Computed values

## PaAg2Na2Te4 [C2/m, #12]
DFT-HSE06 results
calculated minimum direct energy gap: 1.15 eV

## Co14La2B [P4_2/mnm, #136]
DFT-r2SCAN results
average Bader charge of La: 1.36 e
average Bader charge of Co: -0.15 e
average Bader charge of B: -0.61 e

## C24H28N4O4 [P-1, #2]
r2SCAN+rVV10 results
conduction-band effective mass: 19.00 m_0

## RaLi3As2 [C2/m, #12]
DFT-r2SCAN results
bandgap (r2SCAN, SOC not included): 0.56 eV